Simulation summary

C$_{14}$H$_{19}$NO (P2$_{1}$) by r2SCAN+rVV10 -> electron effective mass along a 2.5 m_0
Ca1 Cl1 Li1 Mo1 O4 (P2$_{1}$/m) by DFT-r2SCAN -> m$_{e}$* along c 2.0 m_0, electron effective mass m$_{e}$* along the b direction 4.2 m_0, electron effective mass along a 38 m_0
Ni(H$_{2}$PO$_{2}$)$_{2}$·6H$_{2}$O (C2/c) by r2SCAN+rVV10 -> effective electron mass along c* 3.2 m_0, electron effective mass m$_{e}$* along the b direction 3.4 m_0, electron effective mass along a 4.5 m_0
Au1 Ce1 Sn1 (P6$_{3}$mc) by DFT-r2SCAN -> electron mass m* in the basal (ab) plane 0.73 m_0, m$_{e}$* along c 1.5 m_0
In3 Se6 Y1 (P2$_{1}$/m) by r2SCAN+rVV10 -> effective electron mass at 18° to the ab-plane normal 0.16 m_0, electron effective mass perpendicular to that direction 0.12 m_0
Ag1 As3 H2 O9 (P$\bar{1}$) by DFT-r2SCAN -> m$_{e}$* at 15° from [10$\bar{1}$] 0.38 m_0, effective mass of electrons at an angle of 8° to the crystallographic b axis 0.46 m_0, effective electron mass at 21° to the ab-plane normal 0.49 m_0
Ba2Zr6BBr17 (I4/m) by r2SCAN+rVV10 -> electron mass m* in the basal (ab) plane 2.0 m_0, m$_{e}$* along c 8.9 m_0
C$_{26}$H$_{31}$N$_{3}$O$_{6}$ (P1) by r2SCAN+rVV10 -> m$_{e}$* at 8° from [110] 7.7 m_0, m$_{e}$* at 10° from [1$\bar{1}$0] 41 m_0
Si4 Sr3 (P4$_{2}$/mnm) by DFT-r2SCAN -> electron mass m* in the basal (ab) plane 0.65 m_0, m$_{e}$* along c 1.0 m_0
Ca3SbP (C2/m) by r2SCAN+rVV10 -> effective electron mass at 13° to the ab-plane normal 0.43 m_0, electron effective mass m$_{e}$* along the b direction 0.70 m_0, electron m* at 13° relative to the a axis 0.75 m_0
As3 Ba2 U1 (C2/m) by r2SCAN+rVV10 -> effective electron mass at 8° to the ab-plane normal 3.0 m_0, electron effective mass m$_{e}$* along the b direction 4.1 m_0, electron m* at 8° relative to the a axis 4.7 m_0
F1 Ga1 O1 (P4$_{1}$2$_{1}$2) by DFT-r2SCAN -> electron mass m* in the basal (ab) plane 0.40 m_0, m$_{e}$* along c 0.33 m_0
Ga2 Se2 Te2 Zn1 (P1) by r2SCAN+rVV10 -> m$_{e}$* at 9° from [1$\bar{1}$1] 0.17 m_0, m$_{e}$* at 16° from [1$\bar{1}$$\bar{1}$] 0.19 m_0, m$_{e}$* at 6° from [111] 0.29 m_0
H2 I4 La1 Y1 (P$\bar{6}$m2) by r2SCAN+rVV10 -> electron mass m* in the basal (ab) plane 1.8 m_0, m$_{e}$* along c 3.8 m_0
As2 Br9 K3 (P$\bar{3}$m1) by r2SCAN+rVV10 -> electron mass m* in the basal (ab) plane 0.32 m_0, m$_{e}$* along c 0.39 m_0
Cs1 Np1 Te2 (P6$_{3}$/mmc) by r2SCAN+rVV10 -> electron mass m* in the basal (ab) plane 0.39 m_0, m$_{e}$* along c 0.64 m_0
K2CdGe2O6 (C2221) by DFT-r2SCAN -> m$_{e}$* along c 0.41 m_0, electron effective mass m$_{e}$* along the b direction 0.43 m_0, electron effective mass along a 0.46 m_0
Ag2 Rb2 Se4 U1 (C2/m) by r2SCAN+rVV10 -> electron effective mass m$_{e}$* along the b direction 3.2 m_0, electron effective mass along a 25 m_0
niobium(IV) diphosphate (NbP$_{2}$O$_{7}$) (P2$_{1}$) by DFT-r2SCAN -> electron m* at 12° relative to the a axis 1.5 m_0, electron effective mass m$_{e}$* along the b direction 8.9 m_0, effective electron mass at 12° to the ab-plane normal 19 m_0
Ba1 Hf1 Se3 (Cmcm) by r2SCAN+rVV10 -> electron effective mass along a 0.18 m_0, m$_{e}$* along c 0.19 m_0
Cd1 F5 K2 Tl1 (Immm) by DFT-r2SCAN -> electron effective mass along a 0.85 m_0, electron effective mass m$_{e}$* along the b direction 1.0 m_0, m$_{e}$* along c 1.2 m_0
AlBr3 (P21/c) by r2SCAN+rVV10 -> effective electron mass along a* 0.38 m_0, m$_{e}$* along c 0.43 m_0, electron effective mass m$_{e}$* along the b direction 0.45 m_0
Bi2 Cl1 Rh1 S4 (C2/m) by r2SCAN+rVV10 -> m$_{e}$* at 13° from [101] 0.26 m_0, electron effective mass m$_{e}$* along the b direction 0.46 m_0, m$_{e}$* at 3° from [10$\bar{1}$] 0.48 m_0
Nb2Rh2InBi (I-42d) by DFT-r2SCAN -> electron mass m* in the basal (ab) plane 0.28 m_0, m$_{e}$* along c 0.52 m_0